Task: estimate the PET-MAD-S 1.6 (machine-learned potential) result for Hf<sub>2</sub>Zr<sub>2</sub>C<sub>3</sub>As [R-3m, rhombohedral] (remark: without LO-TO splitting).
Answer: highest phonon wavenumber at q = 0 (without LO–TO splitting) 604 cm⁻¹

Task: estimate the PET-OMAD-S (machine-learned potential) result for TiNbRu4Al2 [P4/mmm] (remark: without LO-TO splitting).
Answer: highest phonon wavenumber at q = 0 (without LO–TO splitting) 367 cm⁻¹